First-principles data

TaNbP2 (space group Pc), (001) in-plane biaxial strain of +1% by DFT (PBEsol) => V/N 15.7 Å³/atom
Mn3P2O10 (space group P21/c) by PBE+U => V/N 11.8 Å³/atom
LiNaCl2 (space group R-3m), at 9 GPa by DFT (r2SCAN) => V/N 16.0 Å³/atom
SnSiO4 (space group Cmmm) by CHGNet 0.3.0 (machine-learned potential) => V/N 10.2 Å³/atom
GeSc2Se2Te2 (space group I-4m2), at 2 GPa by DFT (PBEsol) => V/N 24.7 Å³/atom
In3AlN2P2 (space group P3m1) by MACE-MPA-0 (machine-learned potential) => V/N 19.3 Å³/atom
Li2Mg (space group Cmcm) by PW91 => V/N 20.5 Å³/atom
Bi2PbHfO6 (space group R-3), at 3 GPa by PBEsol+SOC => V/N 15.6 Å³/atom